Within DFT-PBE, TiWSi4 (space group P-1, triclinic) is found to have a N(E) within ~0.4 eV of E_F of 0.337 states/eV per atom.

Within DFT (LDA), a neutral Si-on-C antisite (site 4 of 5) in Si6C5Ge (space group P1) (24-atom cell) is found to have a N(E) within ~0.4 eV of E_F of 0.098 states/eV per atom.